{"compound": "fluorinated α-Al2O3(0001) with 5.1 singly coordinated and 5.1 bridging F per nm²", "system": "recoil ejection of AlF2 from the surface, E_kick = 14.82 eV away from the surface along its normal, on AlF2 as a whole incl. bridging ligands, single run, 2 Al-O and 2 F-Al anchoring bonds, Al 1.61 Å below the topmost atom, 1.37 nm² cell, 0 K", "method": "r2SCAN molecular dynamics", "strongest force attracting the AlF2 species back towards the surface [eV/Å]": 6.79, "upward displacement of the AlF2 at maximum restoring force [Å]": 0.780, "off-normal angle of the AlF2 trajectory as it gets clear of the surface [degrees]": 21, "lateral kinetic energy of AlF2 as it clears the surface [eV]": 0.26, "rotational and vibrational kinetic energy of AlF2 on leaving the surface [eV]": 1.02, "total kinetic energy of the slab atoms at the moment the AlF2 comes clear [eV]": 1.00}